tetragonal CmCdO2 in P4/mmm, no. 123 | HSE06 (remark: doubtful: the cell and its end members may not have kept one structure) | ΔE_mix vs. Fm-3m CmO and Fm-3m CdO -45.80 meV/atom